monoclinic yttrium copper silicide (YCuSi2) (C2/m), spin-orbit: if heavy by linear response in r2SCAN => r2SCAN electron-phonon coupling constant λ including any spin-orbit correction 0.22